compound, system, functional, remark, ETS relative to the separated reactants [eV], activation energy from the adsorbed state [eV]
bare W(110), "reaction Mo(MeCp)(CO)2(NO) → O* + C8H7MoNO2* (Mo(MeCp)(CO)2(NO) = dicarbonyl(methylcyclopentadienyl)(nitrosyl)molybdenum) at a full inhibitor layer of acetic acid (bound by AcOH → C2H3O2* + ½ H2; 7.4 per nm²), 1.48 nm² cell", rev-vdW-DF2//r²SCAN+rVV10, "not checked against measurements; from a constrained structure, not a true saddle; the inhibitors move aside, over an unknown barrier", 3.90, 4.32
amorphous SiO2 with 4.1 OH per nm², "reaction [C4H12NSi]* + Ru(chd)(CO)3 → [C4H12NSi]Ru(chd)(CO)2* + CO (Ru(chd)(CO)3 = tricarbonyl(1,3-cyclohexadiene)ruthenium) at a full inhibitor layer of bis(dimethylamino)dimethylsilane (bound by SiMe2(NMe2)2 + H* → SiC4H12N* + C2H7N; 2.1 per nm²), 1.45 nm² cell", HSE06-D3(BJ)//r²SCAN+rVV10, not checked against measurements; an unconfirmed saddle; one patch of a glass that a learned potential made; the slab has a lower form, 1.29, 2.08